DFT results

1. Langmuir–Hinshelwood step ZnF(a) + H(a) → Zn(a) + HF(a) on the (0001) face of Ru: r2SCAN+rVV10//rev-vdW-DF2 (remark: the same calculation in rev-vdW-DF2 missed its lab check; the saddle is only one stage's, and another may be higher; DFT didn't follow the whole path) activation energy relative to the separately adsorbed reactants 1.16 eV
2. the reaction Rh(acac)3* + O* → Rh(CH3C(O)CHC(CH2)O)(acac)2* + OH* on Rh(111) precovered with 5.1 O per nm², 1.57 nm² cell, acac: acetylacetonate: RPBE//rev-vdW-DF2 activation energy relative to the separately adsorbed reactants 1.18 eV